DFT results

Q: What does r²SCAN give for a (10-14)-oriented surface of rhombohedral CrB3 [R-3m] (no spin)?
A: The electron work function is 5.37 eV.

Task: estimate the r²SCAN result for a (10-10)-oriented surface of hexagonal Ti4TaN5 [P6_3/mmc].
Answer: electron work function 3.82 eV

Q: What does r²SCAN give for a (210)-oriented surface of tetragonal Mn2NiBe [P4/nmm]?
A: The electron work function is 3.90 eV.

Q: What does r²SCAN give for a (170)-oriented surface of orthorhombic YNiAl2 [Cmcm] (no spin)?
A: The electron work function is 3.18 eV.

Task: estimate the r²SCAN result for a (111)-oriented surface of cubic Ag3In8Ga [Pm-3m].
Answer: electron work function 4.12 eV

Task: estimate the r²SCAN result for a (10-11)-oriented surface of hcp Co [P6_3/mmc].
Answer: electron work function 4.76 eV
In the lab, Co (hcp, P63/mmc) shows a work function of 5 eV.

Task: estimate the r²SCAN result for a (21-1)-oriented surface of monoclinic MoTc4Si3 [C2/m].
Answer: electron work function 4.47 eV

Task: estimate the r²SCAN result for the (211) surface of YNbB4 [Pbam].
Answer: electron work function 3.84 eV

Task: estimate the r²SCAN result for a (110)-oriented surface of Heusler Ni2ZrAl (no spin).
Answer: electron work function 3.86 eV

Q: What does PBEsol give for a (0001)-oriented surface of trigonal Ir2Ga2Si [P-3m1]?
A: The electron work function is 4.56 eV.

Q: What does PBEsol give for a (331)-oriented surface of cubic Y2NiRh [Fm-3m] (no spin)?
A: The electron work function is 3.19 eV.

Task: estimate the r2SCAN+rVV10 result for a (01-18)-oriented surface of rhombohedral Ba4O3 [R-3m].
Answer: electron work function 2.59 eV